Simulation summary

crystal  case  method  remark  result
an isolated pair of neutral Rb and Nb atoms  lowest electronic state found, spin-unrestricted  scalar-relativistic Hartree-Fock  unlike r2SCAN's  net number of unpaired electrons at 0.3 Å 0.00; net number of unpaired electrons at 1.1 Å 4; net number of unpaired electrons at 1.2 Å 4; net number of unpaired electrons at 2 Å 6; net number of unpaired electrons at 2.8 Å 4
amorphous In-Ga-Zn-O (In:Ga:Zn = 3:1:2)  Ga atom (bonded to 5 O at 1.88 to 2.09 Å), no defects, quench #1  HSE06 on r2SCAN geometries  such values missed their lab check; a learned potential made the glass  nuclear quadrupole coupling constant C_Q of ⁷¹Ga -19.0 MHz
gas-phase dissociation C7F8⁻ → C7F7 (SMILES F[C](F)c1c(F)c(F)c(F)c(F)c1F) + F⁻  parent molecule: octafluorotoluene  ωB97M-V//ωB97X-D3(BJ)  not checked against measurements  E_diss at 0 K 2.51 eV
amorphous In-Ga-Zn-O (In:Ga:Zn = 3:1:1)  In atom (bonded to 6 O; 3.75 Å from the defect) at an O vacancy holding two H (charge 0; as two H on metals; the missing O was bonded to 1 In and 3 Zn; nearest metals Zn at 1.9 Å, Zn at 2.1 Å, In at 2.1 Å, Zn at 2.8 Å and Zn at 3.3 Å)  r2SCAN  such values missed their lab check, which had only other elements; a learned potential made the glass; the sign means little, as η is near 1  C_Q (e²qQ/h) of ¹¹⁵In 212 MHz; EFG tensor asymmetry 0.97